* Y12Fe2In3 [#139]: DFT (r2SCAN) mean Bader basin volume (Y) 23.0 Å³, mean Bader basin volume (Fe) 29.8 Å³, mean Bader basin volume (In) 46.7 Å³
* Ca3Fe4Mo6O24 [#2]: r²SCAN+U mean Bader basin volume (Ca) 12.9 Å³, mean Bader basin volume (Fe) 9.9 Å³, mean Bader basin volume (Mo) 11.1 Å³, mean Bader basin volume (O) 16.2 Å³
* C12H19Cl2N3OPd [#2]: r²SCAN+rVV10 mean Bader basin volume (N) 13.1 Å³, mean Bader basin volume (H) 6.2 Å³, mean Bader basin volume (Pd) 18.7 Å³, mean Bader basin volume (C) 8.7 Å³, mean Bader basin volume (O) 16.1 Å³, mean Bader basin volume (Cl) 32.5 Å³
* Y3Rh2 [P4/mbm]: DFT (r2SCAN) mean Bader basin volume (Y) 18.1 Å³, mean Bader basin volume (Rh) 29.9 Å³